We ran DFT-PBEsol on monoclinic AsLi₄P₃Se₈ (Cm) and found that its enthalpy of mixing ΔH_mix from the C2/m end members LiAsSe₂ and LiPSe₂ is 0.963 meV per atom.